Simulation summary

When Nb2Sn3Se10 [C2/m] is calculated with rev-vdW-DF2, the ΔH_f is -0.51 eV per atom.